At the r2SCAN+rVV10 level, single Nb atom on suspended 1H-MoS$_2$ monolayer with a 21.8° 5-7 tilt grain boundary having Mo-Mo bonds (remark: not checked against measurements; leaving the opening costs more) shows a cross-layer diffusion barrier starting at the landing site of 1.14 eV.
At the rev-vdW-DF2 level, NO adsorbed on Si-terminated Mo3Si(110) (remark: this method missed its lab check) shows an adsorption energy ΔE$_{ads}$ (exothermic negative) of -2.35 eV and a formation energy E$_f$ with respect to gaseous NH$_3$, H$_2$O and H$_2$ of 1.87 eV.
According to rev-vdW-DF2, the reaction AlH(CH$_3$)$_2$Cl* + Cu* → AlH(CH$_3$)Cl* + Cu(CH$_3$)* on Al-terminated θ-CuAl$_2$(001) (remark: this method puts whole depositions too far uphill; an adsorbate has partly split; the surface itself rearranges) has a reaction energy E$_{rxn}$, non-interacting separate adsorbates of 0.02 eV.
According to r2SCAN, an O atom (bonded to 2 In and 1 Ga; 3.56 Å from the defect) at an O vacancy (charge 0; the missing O was bonded to 4 In; nearest metals In at 1.7 Å, In at 2.1 Å, In at 2.2 Å, In at 2.4 Å and Ga at 3.4 Å) in amorphous oxide with a metal composition of In:Ga:Zn = 3:1:2 (remark: such values missed their lab check; a learned potential made the glass; includes a lasting rearrangement of the glass) has a ¹⁷O QCC (C_Q) of 5.02 MHz and an asymmetry η$_Q$ of the quadrupole coupling tensor of 0.59.
According to a mean-field microkinetic model on rev-vdW-DF2 (worse than guessing on published processes), the thermal ALD sequence of Co[MeC(NMe)2]2 and then AlH(CH$_3$)$_2$ for CoAl growth on (110)-oriented, Al/Co-terminated CoAl (doses: 10 Pa for 2 s then 100 Pa for 10 s, with 5 s purges, Me-amd: N,N'-dimethylacetamidinate) (remark: this model missed its lab check; the model has no sink for the precursor's carbon, so any that stays limits growth; the cycles deposit an excess of the co-reactant's metal, with solid C favoured; the co-reactant alone keeps depositing its own metal) has a net growth per cycle (GPC) of Al at 200 °C of 3.2 atoms/nm², a net growth per cycle (GPC) of Co at 200 °C of 0.00 atoms/nm², a net growth per cycle (GPC) of Al at 300 °C of 520 atoms/nm², a net growth per cycle (GPC) of Co at 300 °C of 0.00 atoms/nm², a net growth per cycle (GPC) of Al at 400 °C of 21000 atoms/nm² and a net growth per cycle (GPC) of Co at 400 °C of 0.00 atoms/nm².
At the HSE06-D3(BJ)//r2SCAN+rVV10 level, the reaction O-[C5H13O2Si]* + Hf(OtBu)4 → O-Hf(OtBu)3* + [C5H13O2Si]OtBu* (Hf(OtBu)4 = tetrakis(tert-butoxo)hafnium) at a full inhibitor layer of trimethoxy(propyl)silane (bound by Si(nPr)(OMe)3 + H* → SiC5H13O2* + CH4O; 2.5 per nm²), less one molecule per cell, on OH-terminated amorphous HfO$_2$ (6.7 OH nm⁻²) (1.19 nm² supercell) (remark: not checked against measurements; an unconfirmed saddle; one patch of a glass that a learned potential made) shows a transition-state level, with the zero of energy at the separated reactants of 0.80 eV.
According to HSE06 on r2SCAN+rVV10 geometries, paired Al_Hf and V_O at the 180° DW on (100) in o-Hf$_{0.5}$Zr$_{0.5}$O$_2$ (Pca2_1) (with the tetragonal pattern reversed and the polar layers in register, cations ordered in planes that alternate along c, charge +1, defect at (0, 0, 0) and (-0.25, -0.25, -0.25) of the non-polar parent's cell, 3-fold O site, one defect per 51 Å² of wall, wall moving with oxygen crossing the cation plane) (remark: not checked against measurements) has an energy barrier for moving the defect-free domain wall over the same wall area of 0.106 eV.
According to RPBE on rescaled PBEsol geometries, the open step along [11-2] on the (111) surface of NiSi2 (fluorite structure, unreconstructed, terrace ending in a whole Si-Ni-Si layer, one layer high, from the vicinal (132) surface with terraces 7.6 Å wide, third lowest-energy edge termination in PBEsol at midway chemical potentials, whose least coordinated atom is Ni with 4 neighbours, with 1 fewer Si atom per period than the crystal and its terraces would have) (remark: the same calculation in r2SCAN+rVV10 missed its lab check) has a step-edge formation energy per repeat (Δμ at the centre of the window between the elemental limits) of 965 meV, a formation energy per unit length of step edge (chemical potentials centered between the pure-element bounds) of 143.9 meV/Å, a step formation energy per period in the Ni-rich limit (μ_Ni of pure Ni) of 731 meV and a step formation energy per period in the Si-rich limit (μ_Si of pure Si) of 1199 meV.
At the ωB97M-V/C-PCM//B3LYP-D4 with no outer waters level, the ligand-exchange reaction [Ag(H$_2$O)$_5$]⁺ + NH$_2$OH → [Ag(NH$_2$OH)(H$_2$O)$_3$]⁺ + 2 H$_2$O in aqueous solution (ligand, in any protonation state: hydroxylamine) (remark: the same calculation in ωB97M-V/SMD missed its lab check; a structure keeps a stray imaginary mode) shows a log10 of the stability constant at 25 °C of 3.7.
According to rev-vdW-DF2 on r2SCAN+rVV10 geometries, unsupported single-layer h-BN containing one B monovacancy (V_B) with a single Se atom on it (at the landing position) has a net magnetic moment of 1 Bohr magnetons.
At the r2SCAN ΔSCF on r2SCAN+rVV10 geometries level, a surface Ru atom (bonded to 6 Al and 4 Ru, and to N of the adsorbate; 0.2 Å above the adsorbate-free surface's top heavy atom) beside intact adsorbed N2 on bare RuAl (110) substrate (surface concentration Γ = 1.00 nm⁻²) (remark: its lab check passed, but had no case like this; its calibration, in a metal, may not carry over) shows a Ru 3d5/2 binding energy (referenced to the Fermi level, calibrated to one measured line) of 279.10 eV.
According to optB88-vdW//r2SCAN+rVV10, the reaction Ru(tmm)(CO)3 → C7H5O3Ru* + H* (by C-H scission; Ru(tmm)(CO)3 = tricarbonyl(trimethylenemethane)ruthenium) at a full inhibitor layer of butanal (bound by butanal → C4H7O* + ½ H2; 4.0 per nm²), less one molecule per cell, on pristine W(110) (1.48 nm² supercell) (remark: not checked against measurements; no path to this product was searched; the inhibitors move aside, over an unknown barrier) has a reaction energy from the separated reactants to the adsorbed products of -2.12 eV.